Tricarbonyl(1,3-cyclohexadiene)ruthenium adsorbed on a full inhibitor layer of bis(dimethylamino)dimethylsilane (bound by SiMe2(NMe2)2 → SiC4H12N* + C2H6N*; 1.1 per nm²) on bare TiN(100) slab (surface cell area 1.78 nm²) was studied in r2SCAN+rVV10, where its shortest O–Ti distance between the molecule and the surface (O in the molecule, Ti in the surface) equals 2.25 Å, its shortest C–Ti distance between the molecule and the surface (C in the molecule, Ti in the surface) equals 2.23 Å, its height of the precursor Ru atom above the topmost heavy atom of the undisturbed layer equals 0.7 Å and its Q$_{Bader}$(adsorbate) equals -1.28 e.

Within r2SCAN+rVV10, H2O adsorbed on a full inhibitor layer of bis(dimethylamino)dimethylsilane (bound by SiMe2(NMe2)2 + H* → SiC4H12N* + C2H7N; 2.0 per nm²) on non-crystalline TiO$_2$ with 4.1 surface OH groups per square nanometer (surface cell area 1.46 nm²) (remark: one patch of a glass that a learned potential made) is found to have a shortest O–Ti distance between the molecule and the surface (O in the molecule, Ti in the surface) of 2.17 Å, a shortest H–O distance between the molecule and the surface (H in the molecule, O in the surface) of 1.69 Å, a relative lengthening of the molecule's most elongated O-H bond upon adsorption of 3 % and a Q$_{Bader}$(adsorbate) of 0.04 e.